| Crystal | Symmetry | Case | Functional | Remark | Formation enthalpy [eV] |
|---|---|---|---|---|---|
| Ta3Nb2N5 | P-6m2 | neutral N vacancy (next to 3 Nb and 3 Ta), 40-atom cell, from the pure elements | PET-OMat-S (machine-learned potential) | - | 3.70 |
| HgZn₄S₄Se | Cm | neutral sulfur vacancy (site 2 of 4), vs. pure elements, 30 atoms/cell | r²SCAN+D4 | - | 1.14 |
| BaTa₅O₈ | P4/m | neutral interstitial nitrogen, vs. pure elements, 28 atoms/cell | hybrid DFT (HSE06) | doubtful: it includes the strain energy of another functional's geometry | 0.08 |
| Pd₉Cu₂Zn | P4/mmm | neutral interstitial hydrogen, vs. pure elements, 48 atoms/cell | PET-OMAD-S (machine-learned potential) | - | -0.35 |
| La2BiTe | I41/amd | neutral La interstitial, 32-atom cell, from the pure elements | r²SCAN+SOC | doubtful: it includes the strain energy of another functional's geometry | 3.96 |
| GaAl₃P₃Sb | P3m1 | neutral aluminum vacancy (next to 4 P), vs. pure elements, 32 atoms/cell | PET-OMat-S (machine-learned potential) | - | 3.95 |
| Ca₂IrO₄ | Cmmm | neutral oxygen vacancy (5-fold site), vs. pure elements, 28 atoms/cell | DFT-PBEsol | - | 4.53 |
| MgCd₆Se₆Te | R3m | neutral cadmium vacancy (site 5 of 6), vs. pure elements, 42 atoms/cell | TM | doubtful: it includes the strain energy of another functional's geometry | 3.35 |